Simulation summary

Q: What does r2SCAN+rVV10 give for an isolated Cu adatom at an Sb-alloyed A-type step edge on Cu(111) (Sb in alternate edge sites) (remark: this method missed its lab check on barriers; the adatom is metastable, as it's lower once it enters or rearranges the surface; the added element's arrangement is assumed)?
A: The upper-terrace diffusion barrier (hopping) is 0.100 eV, the barrier to adatom hopping along the ascending step edge, on the lower terrace side is 0.239 eV, the interlayer hopping barrier Ea, upper step edge → lower terrace is 0.960 eV, the ESB for a descending hop (descent transition state relative to terrace transition state) is 0.861 eV, the exchange barrier for interlayer transport down the step, measured from the upper-edge site is 0.434 eV and the Schwoebel barrier for exchange at the step edge (descent saddle less terrace saddle) is 0.334 eV.